DFT results

crystal; symmetry; functional; remark; heat of formation [eV per atom]
lanthanum aluminum germanide; I41md, No. 109; optB86b-vdW; doubtful: it includes the strain energy of another functional's geometry; -0.75
GaAl7N4As4; R3m, No. 160; HSE06; -; -0.52
vanadium monohydride; Cccm, No. 66; LDA; -; -0.40
Zn6Se2Te3S; C2; optB86b-vdW; doubtful: it includes the strain energy of another functional's geometry; -0.31
ZrIn2Ga; I4/mmm, No. 139; r2SCAN+D3(BJ)-ATM; -; -0.43
Ti4ZnInN2; P-6m2, No. 187; SOGGA; -; -1.20
Ca4AlAs; P4/mmm; LDA; -; -0.55
HfNbVN3; P312, No. 149; PET-OMat-S (machine-learned potential); -; -1.12
BaGaAlS4; P4/nbm, No. 125; PET-MAD-S 1.6 (machine-learned potential); -; -1.59
Al2Si; P4/nmm, No. 129; PET-OMAD-S (machine-learned potential); -; 0.11
Ti4PtPd; P4/mmm, No. 123; r2SCAN; -; -0.62
Y2In2S; R-3m, No. 166; HSE06; -; -1.05